First-principles data

r2SCAN+U gives hexagonal V3Mg2O8 (P63mc, no. 186) a heat of formation of -2.64 eV/atom.

DFT-r2SCAN gives rhombohedral FeLiS2 (R3m, no. 160) a heat of formation of -0.83 eV/atom.

DFT-r2SCAN gives monoclinic PtSr3Te4 (P21/m, no. 11) a heat of formation of -1.57 eV/atom.

r2SCAN+rVV10 predicts that rhombohedral Y3O3TeCl (R3m, no. 160) has a heat of formation of -3.32 eV/atom.